First-principles data

Calculations on wurtzite CdS (P63mc) with DFT (LDA) yield a min. optical phonon freq. at Γ (imag. as negative) of 41.78 cm^-1.
Calculations on Ge2Y2Te5 (P-3m1) with rVV10 yield a min. optical phonon freq. at Γ (imag. as negative) of -44.38 cm^-1.
With PBE+D3(BJ), we obtain for lutetium oxyiodide (P4/nmm) (-1% biaxial strain in the (001) plane) a min. optical phonon freq. at Γ (imag. as negative) of 53.84 cm^-1, a relative permittivity ε_r (electronic contribution, averaged over directions) of 5.119, an orientationally averaged refractive index in the long-wavelength limit of 2.263 and an optical anisotropy Δn (n_e − n_o) of -0.217.
With MACE-MPA-0 (machine-learned potential), we obtain for Pb2TiSnO6 (Amm2) a min. optical phonon freq. at Γ (imag. as negative) of -70.17 cm^-1.
Calculations on Ti₃Ge₂Si (P6₃/mmc) with PET-OMAD-S (machine-learned potential) yield a min. optical phonon freq. at Γ (imag. as negative) of 75.23 cm^-1.
Calculations on Na3Cl2Br (I4/mmm) with SevenNet-0 (machine-learned potential) yield a min. optical phonon freq. at Γ (imag. as negative) of 58.08 cm^-1.
Calculations on Ge₃Si (P3m1) (-0.75% biaxial strain in the (0001) plane) with DFT-PBEsol yield a min. optical phonon freq. at Γ (imag. as negative) of 49.37 cm^-1.
With bond-order (force field), we obtain for Cd₃SeTe₂ (P3m1) (-2.4% uniaxial strain along [0001]) a min. optical phonon freq. at Γ (imag. as negative) of 36.93 cm^-1.
Calculations on NbP (I41md) (-0.8% biaxial strain in the (001) plane) with DFT-PBEsol yield a min. optical phonon freq. at Γ (imag. as negative) of 187.2 cm^-1.
Calculations on Mg2CdCaO4 (Cm) with SevenNet-0 (machine-learned potential) yield a min. optical phonon freq. at Γ (imag. as negative) of 89.28 cm^-1.
With RPBE, we obtain for Ti₂SiGe (C2/m) a min. optical phonon freq. at Γ (imag. as negative) of 82.16 cm^-1.
Calculations on ScInGa2O6 (P3m1) with DFT-PBEsol yield a min. optical phonon freq. at Γ (imag. as negative) of 77.56 cm^-1, a relative permittivity ε_r (electronic contribution, averaged over directions) of 4.659 and an orientationally averaged refractive index in the long-wavelength limit of 2.159.
Calculations on ScFe₅ (P6/mmm) with MACE-MPA-0 (machine-learned potential) yield a min. optical phonon freq. at Γ (imag. as negative) of 118.5 cm^-1.
Calculations on sodium lanthanum titanate (Fm-3m) with SevenNet-0 (machine-learned potential) yield a min. optical phonon freq. at Γ (imag. as negative) of -170.9 cm^-1.
Calculations on MgZnSe₂ (P3m1) (+1% uniaxial strain along [1-100]) with PBEsol+U yield a min. optical phonon freq. at Γ (imag. as negative) of 50.79 cm^-1, a relative permittivity ε_r (electronic contribution, averaged over directions) of 5.908 and an orientationally averaged refractive index in the long-wavelength limit of 2.431.
With DFT (LDA), we obtain for SiGe (Amm2) a min. optical phonon freq. at Γ (imag. as negative) of 75.51 cm^-1.
Calculations on rutile tin dioxide (P4₂/mnm) (-0.75% uniaxial strain along [100]) with DFT-PBE yield a min. optical phonon freq. at Γ (imag. as negative) of 114.1 cm^-1.
With Tersoff (force field), we obtain for GeSi₇ (Amm2) (-0.5% uniaxial strain along [001]) a min. optical phonon freq. at Γ (imag. as negative) of 136.7 cm^-1.
Calculations on InAlSb₂ (P-4m2) (at 8 GPa) with DFT (LDA) yield a min. optical phonon freq. at Γ (imag. as negative) of 12.78 cm^-1.
Calculations on Hg5S4Se (I-4m2) with RPBE yield a min. optical phonon freq. at Γ (imag. as negative) of 17.08 cm^-1.
With PET-OMAD-S+D3(BJ) (machine-learned potential), we obtain for PbSnP2 (R3m) a min. optical phonon freq. at Γ (imag. as negative) of 31.26 cm^-1.
With DFT (LDA), we obtain for a freestanding sheet of antimony telluride (-1% biaxial strain in its plane) a min. optical phonon freq. at Γ (imag. as negative) of 49.27 cm^-1.
With rev-vdW-DF2, we obtain for boron nitride (P-6m2) (+1% uniaxial strain along [11-20], other dimensions held) a min. optical phonon freq. at Γ (imag. as negative) of 49.80 cm^-1.
With GFN1-xTB (tight binding), we obtain for InAl5P6 (Cm) a min. optical phonon freq. at Γ (imag. as negative) of 57.14 cm^-1.